HSE predicts that the (101) RuNb₂Ta₂ surface (space group I4/mmm, No. 139) (9.4 Å thick layer) has a density of states within about 0.2 eV of the Fermi energy of 0.460 states/eV per atom.